Simulation summary

Cu (Fm-3m), Zn-C pair (Zn on Cu's site and interstitial C), 108-site supercell, 2.03 Å apart, sharing 4 host neighbours, C beside 5 Cu by DFT (r2SCAN) => excess relaxation volume of the pair over the two separated defects combined 0.4 Å³, largest displacement among the host lattice atoms 0.17 Å, Bader charge on Zn 0.41 e, shortest Zn-Cu interatomic distance 2.46 Å, off-center displacement of Zn 0.18 Å, Bader charge on C -1.01 e
Al (Fm-3m), Cu on one Al site paired with S displaced from the center of a second, vacant Al site, separated by 3.86 Å, their lattice sites by 3.99 Å, 2 host atoms adjacent to both, 3 Al around S, 108-site supercell by DFT (r2SCAN) => excess relaxation volume of the pair over the two separated defects combined 0.2 Å³, largest displacement among the host lattice atoms 0.17 Å, Bader charge on Cu -0.83 e, shortest Cu-Al interatomic distance 2.74 Å, off-center displacement of Cu 0.06 Å, Bader charge on S -1.81 e
Mo (Im-3m), N_i-O_i defect pair, supercell of 108 sites, d(N–O) = 2.52 Å, 2 host neighbors in common, CN(N–Mo) = 6, CN(O–Mo) = 4 by DFT (r2SCAN) => excess relaxation volume of the pair over the two separated defects combined 0.5 Å³, largest displacement among the host lattice atoms 0.36 Å, Bader charge on N -1.48 e, shortest N-Mo interatomic distance 1.93 Å, Bader charge on O -1.22 e, shortest O-Mo interatomic distance 1.96 Å
CuAl2 (I4/mcm), pair of N atoms occupying interstitial sites, structure: θ phase, supercell: 96 sites, pair distance: 4.37 Å, shared host neighbours: none, coordination of each N: 4 Al by DFT (r2SCAN) => excess relaxation volume of the pair over the two separated defects combined 0.2 Å³, largest displacement among the host lattice atoms 0.24 Å, shortest N-Al interatomic distance 1.88 Å